Simulation summary

When the dissociation of adsorbed CHNC(CH₃)NC into adsorbed CNC(CH₃)NC and H on Ni(111) is calculated with harmonic transition-state theory on RPBE//rev-vdW-DF2, the 200 °C forward rate constant, log10(k/s⁻¹) is 13.0, the 300 °C forward rate constant, log10(k/s⁻¹) is 13.1, the 400 °C forward rate constant, log10(k/s⁻¹) is 13.1 and the log10 of the reverse rate constant in s⁻¹ at 300 °C, per site at unit coverages is 4.2.

When the reaction SiF3* → SiF2* + F* on Ru(0001) is calculated with harmonic transition-state theory on optB88-vdW//rev-vdW-DF2 (remark: the same calculation in rev-vdW-DF2 missed its lab check on barriers), the 200 °C forward rate constant, log10(k/s⁻¹) is 1.3, the 300 °C forward rate constant, log10(k/s⁻¹) is 3.4, the 400 °C forward rate constant, log10(k/s⁻¹) is 4.8 and the log10 of the reverse rate constant in s⁻¹ at 300 °C, per site at unit coverages is 9.3.

When the *SiH₂N(C(CH₃)(NCH(CH₃)₂))(CH(CH₃)₂) → *SiHN(C(CH₃)(NCH(CH₃)₂))(CH(CH₃)₂) + *H step on cobalt (0001) is calculated with harmonic transition-state theory on rev-vdW-DF2 (remark: this method missed its lab check on barriers; the barrier may be far too high, as the path may not begin at the reactant's lowest pose), the 200 °C forward rate constant, log10(k/s⁻¹) is 5.9, the 300 °C forward rate constant, log10(k/s⁻¹) is 7.1, the 400 °C forward rate constant, log10(k/s⁻¹) is 7.9 and the log10 of the reverse rate constant in s⁻¹ at 300 °C, per site at unit coverages is 5.4.

When CC(O)CHCO* dissociation into CHC(C)O* and CO* on Mo(111) is calculated with harmonic transition-state theory on RPBE//rev-vdW-DF2, the 200 °C forward rate constant, log10(k/s⁻¹) is 5.0, the 300 °C forward rate constant, log10(k/s⁻¹) is 6.4, the 400 °C forward rate constant, log10(k/s⁻¹) is 7.4 and the log10 of the reverse rate constant in s⁻¹ at 300 °C, per site at unit coverages is 4.4.

We ran harmonic transition-state theory on RPBE//rev-vdW-DF2 on the reaction RhF3* → RhF2* + F* on Si-terminated MnP-type RhSi(011) (axes b < a < c) (remark: a reactant or product has no intact minimum; further bonds break past the saddle) and found that its 200 °C forward rate constant, log10(k/s⁻¹) is 12.9, its 300 °C forward rate constant, log10(k/s⁻¹) is 13.0 and its 400 °C forward rate constant, log10(k/s⁻¹) is 13.0.

We ran harmonic transition-state theory on rev-vdW-DF2 on the reaction Al(CH3CH(CH3)O)(N(CH3)2)2* → Al(CH3CH(CH3)O)(N(CH3)2)* + N(CH3)2* on Al-terminated γ-TiAl(110) (remark: this method missed its lab check on barriers) and found that its 200 °C forward rate constant, log10(k/s⁻¹) is 7.3, its 300 °C forward rate constant, log10(k/s⁻¹) is 8.5, its 400 °C forward rate constant, log10(k/s⁻¹) is 9.4, its log10 of the reverse rate constant in s⁻¹ at 300 °C, per site at unit coverages is 8.3 and its base-10 logarithm of the reactive sticking coefficient at 300 °C is 0.0.

When the reaction AlH2(Cp)* → AlH2* + (Cp)* on Al/Co-terminated CoAl(110) is calculated with harmonic transition-state theory on r2SCAN+rVV10//rev-vdW-DF2 (remark: the same calculation in rev-vdW-DF2 missed its lab check on barriers; the energy of spin polarization is rev-vdW-DF2's; the program warned about an electronic state; the slab's lower magnetic state isn't used), the 200 °C forward rate constant, log10(k/s⁻¹) is 5.5, the 300 °C forward rate constant, log10(k/s⁻¹) is 6.9, the 400 °C forward rate constant, log10(k/s⁻¹) is 7.9, the log10 of the reverse rate constant in s⁻¹ at 300 °C, per site at unit coverages is 9.2 and the base-10 logarithm of the reactive sticking coefficient at 300 °C is 0.0.

When the decomposition SiF₂I* → SiF₂* + I* over Ni-terminated δ-Ni₂Si(100), indexed with b < a < c is calculated with harmonic transition-state theory on optB88-vdW//rev-vdW-DF2 (remark: the same calculation in rev-vdW-DF2 missed its lab check on barriers; a bond is so stretched that an adsorbate may be little more than its pieces), the 200 °C forward rate constant, log10(k/s⁻¹) is 10.6, the 300 °C forward rate constant, log10(k/s⁻¹) is 10.9 and the 400 °C forward rate constant, log10(k/s⁻¹) is 11.2.

When SiFI₂(ads) → SiI₂(ads) + F(ads) on Si-terminated TaSi₂(101̄2) is calculated with harmonic transition-state theory on rev-vdW-DF2 (remark: this method missed its lab check on barriers), the 200 °C forward rate constant, log10(k/s⁻¹) is 6.7, the 300 °C forward rate constant, log10(k/s⁻¹) is 7.8, the 400 °C forward rate constant, log10(k/s⁻¹) is 8.5 and the log10 of the reverse rate constant in s⁻¹ at 300 °C, per site at unit coverages is 10.0.

We ran harmonic transition-state theory on RPBE//rev-vdW-DF2 on the surface reaction HF(ads) → F(ads) + H(ads) on Al-terminated θ-CuAl₂(001) (remark: the saddle is mainly another motion than the bond's breaking) and found that its 200 °C forward rate constant, log10(k/s⁻¹) is 12.6, its 300 °C forward rate constant, log10(k/s⁻¹) is 12.7, its 400 °C forward rate constant, log10(k/s⁻¹) is 12.7, its log10 of the reverse rate constant in s⁻¹ at 300 °C, per site at unit coverages is -1.1 and its base-10 logarithm of the reactive sticking coefficient at 300 °C is -1.6.

When the fragmentation of adsorbed SiClOCH(CH₃)₂ into CH₃CH(CH₃)O and SiCl adspecies on Si-terminated TiSi₂(111), Strukturbericht C54 is calculated with harmonic transition-state theory on RPBE//rev-vdW-DF2, the 200 °C forward rate constant, log10(k/s⁻¹) is 0.4, the 300 °C forward rate constant, log10(k/s⁻¹) is 2.4, the 400 °C forward rate constant, log10(k/s⁻¹) is 3.8 and the log10 of the reverse rate constant in s⁻¹ at 300 °C, per site at unit coverages is 7.1.

When SiCl₃(ads) → SiCl₂(ads) + Cl(ads) on Si-terminated Mo₅Si₃(110) is calculated with harmonic transition-state theory on optB88-vdW//rev-vdW-DF2 (remark: the same calculation in rev-vdW-DF2 missed its lab check on barriers), the 200 °C forward rate constant, log10(k/s⁻¹) is 9.5, the 300 °C forward rate constant, log10(k/s⁻¹) is 10.1, the 400 °C forward rate constant, log10(k/s⁻¹) is 10.5 and the log10 of the reverse rate constant in s⁻¹ at 300 °C, per site at unit coverages is 2.6.

When the NiCl₂ + SiI₃ → NiCl + SiClI₃ reaction with all species adsorbed on Si-terminated NiSi₂(111) is calculated with harmonic transition-state theory on RPBE//rev-vdW-DF2 (remark: only an estimate, as no saddle converged), the log10(kf/s⁻¹) at 200 °C, per site at unit coverages is 8.6, the log10(kf/s⁻¹) at 300 °C, per site at unit coverages is 9.2, the log10(kf/s⁻¹) at 400 °C, per site at unit coverages is 9.7 and the log10 of the reverse rate constant in s⁻¹ at 300 °C, per site at unit coverages is 10.8.

We ran harmonic transition-state theory on rev-vdW-DF2 on the reaction Ir(Me-amd)(CO)2* → Ir(CH3NC(CH3)NCH2)(CO)2* + H* on Al/Ir-terminated IrAl(110) (Me-amd: N,N'-dimethylacetamidinate) (remark: this method missed its lab check on barriers) and found that its 200 °C forward rate constant, log10(k/s⁻¹) is 8.5, its 300 °C forward rate constant, log10(k/s⁻¹) is 9.4, its 400 °C forward rate constant, log10(k/s⁻¹) is 10.1, its log10 of the reverse rate constant in s⁻¹ at 300 °C, per site at unit coverages is 6.4 and its base-10 logarithm of the reactive sticking coefficient at 300 °C is 0.0.

When the reaction Mo(N(CH3)2)(NH3)* → Mo(N(CH3)2)* + NH3* on Mo/N-terminated β-Mo2N(001) is calculated with harmonic transition-state theory on RPBE//rev-vdW-DF2, the 200 °C forward rate constant, log10(k/s⁻¹) is 4.1, the 300 °C forward rate constant, log10(k/s⁻¹) is 5.7 and the 400 °C forward rate constant, log10(k/s⁻¹) is 6.7.

We ran harmonic transition-state theory on rev-vdW-DF2 on the reaction Rh(acac)(CO)* → Rh(acac)* + CO* on Al/Rh-terminated RhAl(110) (acac: acetylacetonate) (remark: this method missed its lab check on barriers; an earlier saddle may be higher) and found that its 200 °C forward rate constant, log10(k/s⁻¹) is 7.7, its 300 °C forward rate constant, log10(k/s⁻¹) is 8.5, its 400 °C forward rate constant, log10(k/s⁻¹) is 9.1 and its log10 of the reverse rate constant in s⁻¹ at 300 °C, per site at unit coverages is 9.9.